Calculated properties

adsorbate-free GaN(10-10), ordered monolayer of the thiol C11H25NS (R-SH → RS* + H*, R = 11-aminoundecyl, H* on a surface anion), 4.06 molecules/nm², 2 per cell by rev-vdW-DF2 (remark: not checked against measurements) => reaction energy per molecule (from the uncoated surface and the gas, negative if favourable) -3.68 eV, reaction energy per area (from the uncoated surface and the gas, negative if favourable) -14.9 eV/nm²
amorphous In-Zn mixed oxide with a molar In-to-Zn ratio of 5:1, Zn atom (bonded to 4 O; 3.23 Å from the defect) at an O vacancy (charge +2; the missing O was bonded to 1 In and 2 Zn; nearest metals Zn at 2.0 Å, Zn at 2.1 Å, In at 2.3 Å, Zn at 3.2 Å and In at 3.6 Å) by r2SCAN (remark: such values missed their lab check; a learned potential made the glass) => quadrupole coupling C_Q of ⁶⁷Zn 13.2 MHz, field-gradient asymmetry η 0.69